{"compound": "Ag2 Ca1", "space_group": "Imma", "system": "hafnium atom occupying a calcium lattice site, substituted fraction x = 1/8", "method": "HSE06", "remark": "doubtful", "ΔE_sub [eV]": 2.2}
{"compound": "B1 Mg2 Pt6", "space_group": "P4/mmm", "system": "neutral platinum vacancy defect (14-fold site), relative to the pure elements, supercell of 36 atoms", "method": "r²SCAN", "ΔEf [eV]": 0.5}
{"compound": "SrZn2Sn2", "space_group": "P21/m", "method": "r²SCAN", "lattice parameter a [Å]": 4.654, "unit-cell parameter b [Å]": 4.601, "unit-cell parameter c [Å]": 11.32, "density ρ [g/cm3]": 6.244, "mean distance to the closest neighbouring atom [Å]": 2.842, "conventional-cell β [deg]": 90.84}
{"compound": "Ag1 Al1 Hg2 Te4", "space_group": "I-42m", "system": "lead atom occupying a silver lattice site, substituted fraction x = 1/4", "method": "r²SCAN", "lattice parameter a [Å]": 6.622, "unit-cell parameter c [Å]": 12.48, "mean dopant-site bond length (CN = 4) [Å]": 3.114, "volume change per atom [%]": 3.434}